Sn2Ge2SeS2Te in #6, 44% unlike-species pairs, Pm ordering by DFT-PBEsol => energy relative to the Pm ordering with 67% unlike pairs -2.295 meV/atom
Au2Ag3Pd3In2 in Pm, Pm order with 58% unlike pairs by PET-OMAD-S (machine-learned potential) => energy relative to the Pm ordering with 67% unlike pairs 5.645 meV/atom